First-principles data

crystal; symmetry; system; method; remark; electron effective mass [electron masses]
orthorhombic germanium monosulfide; -; (100)-plane biaxial strain: +2.4%; DFT (LDA); -; 0.26
monoclinic Ge₂Bi₂Te₅; Cm; -; DFT-PBE; doubtful: the gap is so narrow that the bands may be inverted; 0.18